crystal	space group	system	functional	remark	result
YAgRb2F6	Fm-3m	-	rSCAN	doubtful: it includes the strain energy of another functional's geometry	E_f -3.17 eV per atom
CuInCsSe2	Cmme	-	PBEsol	-	E_f -0.41 eV per atom
Al9Cu4Ni2	P-3m1	-	HSE06	-	calculated band gap 0.00 eV
Y2W	I4/mmm	-	LDA	-	density of states within about 0.2 eV of the Fermi energy 1.489 states/eV per atom; mean Fermi velocity ⟨vF⟩ 3.312 10⁵ m/s
Hf2IrRhPd2Ga2	P-4m2	-	HSE06	doubtful: it includes the strain energy of another functional's geometry	E_f -0.95 eV per atom
ordered Sn0.5Ge0.5	C2/m	(010) in-plane biaxial strain of -1.2%	revTPSS	-	density of states within about 0.2 eV of the Fermi energy 0.426 states/eV per atom; energy relative to the unstrained structure 2.810 meV atom⁻¹; mean in-plane stress (negative in compression) -1.921 GPa
Li4HF3	Pm-3m	-	PET-MAD-S 1.6 (machine-learned potential)	-	E_f -2.51 eV per atom
VCu2NaS4	P-42m	-1.2% uniaxial strain parallel to [110]	TM	doubtful	direction-averaged hole mass mh (harmonic mean) 0.838 m_e